Computed values

compound & symmetry & functional & compression modulus [GPa] \\
\hline
Y3Zn & P4/mmm, tetragonal & PET-OMat-S (machine-learned potential) & 43 \\
MnSn4 & Fmmm & PET-OMat-S (machine-learned potential) & 28 \\
BaCu2P2 & P4/nmm, tetragonal & PET-OMat-S (machine-learned potential) & 74 \\
GaSn2Ti6 & P-62m, hexagonal & PBEsol & 121 \\